Calculated properties

r2SCAN on HSE06 geometries predicts that the (La_Zr–Nb_Zr) defect complex in m-zirconium(IV) oxide (charge -1, spin 1/2, about C1 symmetry, nucleus: Zr with 7 O at 2.06 to 2.27 Å, 3.4 Å from the atom with the most spin) (remark: hardly checked against measurements for such a metal; the isotropic part is numerically unsure by about 3 MHz; the isotropic part lacks core polarization; in a test radical the isotropic part was over 25% off the all-electron value) has an a_iso(⁹¹Zr) of -9.43 MHz.
r2SCAN-D4//ωB97X-D3(BJ) gives gaseous VEt4 (name: tetraethylvanadium) (remark: not checked against measurements) a vertical ionization potential of 6.47 eV, a first adiabatic ionization energy (cation relaxes to a rearranged structure) of 5.80 eV, a vertical first electron affinity of 0.72 eV, an adiabatic electron affinity E_ea of 1.18 eV and an anion vertical detachment energy of 1.49 eV.
r2SCAN on HSE06 geometries gives the Pd_Ti defect in rutile titanium(IV) oxide [P4_2/mnm, #136] (charge +1, spin 1/2, about C1 symmetry, nucleus: O with 2 Ti at 1.93 to 1.97 Å and 1 Pd at 1.96 Å, 3.89 Å from the atom with the most spin) (remark: a lower, rearranged state exists; in a test radical the isotropic part was over 25% off the all-electron value) an isotropic ¹⁷O hyperfine constant A_iso of -2.87 MHz and a ¹⁷O anisotropic hfi parameter (A∥ − a)/2 of -9.98 MHz.
PBEsol on r2SCAN geometries gives interstitial Sr in amorphous Si2N2O (q = 0, mean over supercells) (remark: not checked against measurements; a learned potential made the glass; the guest binds to a flaw of the glass in some cells; a lower path may be missing; the glass settles at the lowest site, which raises the barrier) a migration energy barrier to a distance of 10 Å, referenced to the lowest site of 4.12 eV.
r2SCAN+rVV10 predicts that adsorbed Sn cluster of size n = 5 on an isolated MoS2 monolayer with a 1/16 fraction of S vacancies in its top S plane (lowest-energy geometry found, no chemical reaction with the support) (remark: this method missed its lab check) has a mean adsorption energy per atom relative to free atoms (positive = exothermic) of 3.11 eV.
r2SCAN+rVV10 on rev-vdW-DF2 geometries predicts that an ordered monolayer of the thiol C6HF5S (R-SH → RS* + ½ H2, R = pentafluorophenyl) on clean silver (111) surface (3.97 molecules/nm², 2 per cell) (remark: not checked against measurements) has a substrate work function before coating of 4.55 eV.
rev-vdW-DF2 predicts that the reaction Rh(EtCp)(chd)* → Rh(chd)* + (EtCp)* on Rh(111) precovered with 7.6 O per nm² (1.57 nm² cell, chd: 1,3-cyclohexadiene) (remark: this method missed its lab check on clean surfaces' barriers; the layer rearranges into a lower form than its reference; includes a transfer of charge that depends on the cell, and is probably overstated; the layer has a lower arrangement that the search missed; counts from the reactant's rearranged layer; the top may be too high, as its layer is in a higher form than the reactant's; the search may have missed a lower arrangement of the layer; DFT didn't follow the whole path) has an E_a from the adsorbed reactant of 1.27 eV.
GGA-PBEsol predicts that the band of the symmetric Mo-F stretch of F bonded to Mo (one mode per cell) at the reacting site after the step O-H* + O-MoF5* → (O)2MoF4* + HF (earlier: MoF6 binds at O-H and loses F as HF) on hydroxylated α-Al2O3(0001), with 15.3 bridging OH per nm² (1.4 nm² cell) (remark: not checked against measurements; the product may have lower forms; less sure, as it couples to atoms that were held) has an IR band intensity per simulation cell (electric field along the surface normal) of 41 km/mol.
r2SCAN + transition-state theory with a kT/h prefactor predicts that V_O near the HfO2/GaN(0001) interface (3.0 Å into the amorphous HfO2 from interface 1, the Ga face, (0001), of GaN against HfO2, total charge +1, reaction: H in the O vacancy → the vacancy + H on a nearby anion) (remark: one path at one site in one model; not checked against measurements) has a log₁₀ of the forward reaction rate (s⁻¹) including zero-point energy at 125 °C of -25.2 and a log₁₀ of the forward reaction rate (s⁻¹) including zero-point energy at 400 °C of -9.4.
r2SCAN + Landauer transport gives P in the Cu (fcc) Σ27 (115)[1-10] symmetric tilt grain boundary (substitutional (Cu replaced), solute loading 1.0 atoms per nm²) (remark: this method missed its lab check on pure metals' clean boundaries; may depend on the cell's size; may not be converged; the boundary changed form in its last relaxation) a Δγ_GB (specific resistance change from the clean GB) of 0.091 fΩ m², an area-normalized resistance of 0.212 fΩ m², an electron reflection coefficient R (mean) of 19.3 % and a G/A (Landauer) of 0.9108 ×10¹⁵ S/m².
r2SCAN+rVV10 predicts that the band of the symmetric Ti-F stretch of F bonded to three Ti (mixed with the motion of the slab's own bonds; the lower in wavenumber of 2 such; 11 modes per cell) on TiN(111), with a full layer of F in the places of the next N (0.9 nm² cell) (remark: not checked against measurements; an idealized termination; less sure, as it couples to atoms that were held) has an IR band intensity per simulation cell (electric field along the surface normal) of 0.1 km/mol.
DD-r2SCAN gives the Cu_Si defect in zincblende Si0.5Ge0.5 (chemically ordered alloy, total spin moment of 1 μ_B in the -2 charge state and 0 μ_B in the -3 charge state) a transition level ε(−2/−3) measured from the VBM of 1.03 eV and a transition level ε(−2/−3) measured down from the CBM of 0.07 eV.
r²SCAN predicts that an H atom (of a hydroxyl; nearest O at 0.971 and 2.16 Å; its O has Ga at 1.85 Å (which has 4 O), Zn at 1.97 Å (4 O)) at interstitial H (charge +1; as a hydroxyl; nearest metals Ga at 2.4 Å, Zn at 2.6 Å, Ga at 2.7 Å, Zn at 2.9 Å and Ga at 3.1 Å) in amorphous gallium-zinc oxide (1:1 Ga:Zn) (remark: such values missed their lab check, which had only other elements; a learned potential made the glass) has a nuclear quadrupole coupling constant C_Q of ²H of 0.277 MHz and an asymmetry parameter of the nuclear quadrupole interaction of 0.06.
PBEsol on HSE06 geometries gives Be on Ga's site next to In on Ga's site in beta-Ga2O3 [C2/m] (charge 0, spin 1/2, on the Ga site with 4 O at a mean 1.84 Å and the Ga site with 6 O at a mean 2.00 Å, about C1 symmetry, nucleus: O with 1 Be at 1.61 Å and 2 Ga at 1.83 to 1.94 Å, 2.55 Å from the atom with the most spin) an isotropic ¹⁷O hyperfine constant A_iso of -7.71 MHz, a ¹⁷O anisotropic hfi parameter (A∥ − a)/2 of -20.8 MHz, an electric quadrupole interaction constant eQV_zz/h of O-17 of 3.75 MHz and a Voronoi atomic spin population ρ of 0.133 electrons.
TASK on r2SCAN geometries predicts that bulk ZnO (P63mc) in which titanium occupies 6.25% of the zinc positions (impurity density 2.6×10²¹ cm⁻³) (neutral dopant superlattice, lattice fixed at the undoped r2SCAN value, C_s site, without SOC) (remark: not checked against measurements; another form is close in energy, and other methods may prefer it) has a mean energy of the second-lowest majority-spin Ti d level in the conduction band above the valence band edge of 3.81 eV, a lower edge of the second-lowest majority-spin Ti d resonance in the conduction band relative to the valence band maximum of 3.43 eV, an E_top of the second-lowest majority-spin Ti d conduction-band level − E_VBM of 4.55 eV, an occupied fraction of the second-lowest majority-spin Ti d-like level in the CB of 3 % and a Ti weight of the second-lowest majority-spin Ti d level in the CB of 79 %.
r2SCAN+rVV10 gives the band of the Si-N stretch of NH2 bonded to Si (mixed with the motion of the slab's own bonds; 4 modes per cell) at the reacting site before the step N-H* + SiMe3(NMe2) → N-SiMe2(NMe2)* + CH4 on (0001) surface of β-Si3N4 bearing 6.0 NH2 and 6.0 NH per square nanometer (in-plane cell area of 1.5 nm²) (remark: not checked against measurements) an IR band intensity per simulation cell (electric field along the surface normal) of 86 km/mol.
r²SCAN predicts that the 12 Zn atoms in In-Ga-Zn oxide (amorphous, 2:3:1 metal atomic ratio) (pristine structure from quench run 3) (remark: not checked against measurements; a learned potential made the glass) has an average initial-state chemical shift in Zn 1s binding energy for the 6 sites that are 4-fold coordinated by oxygen, referenced to the mean over all zinc sites of -0.06 eV and an average initial-state chemical shift in Zn 1s binding energy for the 5 sites that are 5-fold coordinated by oxygen, referenced to the mean over all zinc sites of -0.03 eV.
r2SCAN with semicore states predicts that an O atom (bonded to 3 In at 2.02 to 2.08 Å) in In-Ga-Zn oxide (amorphous, 3:1:1 metal atomic ratio) (pristine structure from quench run 5) (remark: such values missed their lab check; a learned potential made the glass) has a ¹⁷O quadrupolar coupling constant C_Q of 4.92 MHz.
PBEsol on r2SCAN geometries predicts that vacancy-assisted Rh migration in titanium monosilicide [Pnma, #62] (Si-site substitution plus Si vacancy, b < c < a cell convention) (remark: not checked against measurements) has an E_b(solute–vacancy), with E_b > 0 for attraction of 0.31 eV.
TASK gives Ga_Si near the SiO2/GaN polar-face interfaces (a-SiO2/GaN(0001) Ga-face, interface 1, 2.0 Å into the a-SiO2, site bonded to 4 O) (remark: one site in one model; one charge is only metastable; involves a charge at which the stack's own anions bond to each other; the same calculation in HSE06 missed its lab check) an energy of the +1/0 transition level relative to the valence-band edge of GaN of -0.63 eV.
r2SCAN+rVV10 gives a Cl atom (in Cl4Mo; bonded to Mo, and to Ir of the surface; one of 3 alike) of the adsorbed product of the step MoCl5 → MoCl4* + Cl* on bare Ir(111) surface (coverage 0.98 × 10¹⁴ cm⁻²) (remark: the product may have lower forms) a bond length d(Cl-Mo) of 2.43 Å, a Cl–Ir bond length to the surface of 2.44 Å and a perpendicular height above the outermost heavy atom of the adsorbate-free substrate of 2.5 Å.
r²SCAN predicts that an O atom (bonded to 4 Zn; 2.76 Å from the defect) at an O vacancy with one H 3.5 Å away (charge -1; as H on metal; the missing O was bonded to 1 In and 3 Zn; the metals nearest to the vacant site are In at 1.6 Å, Zn at 1.9 Å, Zn at 2.6 Å, Zn at 2.6 Å and Zn at 3.0 Å) in amorphous indium-zinc oxide (1:5 In:Zn) (remark: such values missed their lab check; a learned potential made the glass; metals trap two of the electrons, and in HSE06 such forms are almost never as stable as charge +1; includes a lasting rearrangement of the glass) has a ¹⁷O quadrupolar coupling constant C_Q of 1.87 MHz and an asymmetry parameter of the nuclear quadrupole interaction of 0.15.
G0W0@ωB97X-D3(BJ)//ωB97X-D3(BJ) gives gaseous Ru(allyl)I(CO)3 (name: (allyl)tricarbonyliodoruthenium) (remark: not checked against measurements) an ionization energy of occupied level 19, counted from the highest, degenerate levels grouped of 35.3 eV.
r2SCAN+rVV10 predicts that the band of the antisymmetric Mo-Cl stretch of Cl bonded to Mo (mixed with the motion of the slab's own bonds; 2 modes per cell) at the reacting site after the step Si-H* + MoOCl4 → Si-MoOCl3* + HCl on H-passivated Si(100)-2×1 surface made up of H–Si–Si–H dimers (in-plane cell area of 1.2 nm²) (remark: the product may have lower forms; less sure, as it couples to atoms that were held) has a mean harmonic wavenumber weighted by IR intensity of 378 cm^-1 and a harmonic frequency of the deuterated isotopologue (D replacing H) of 377 cm^-1.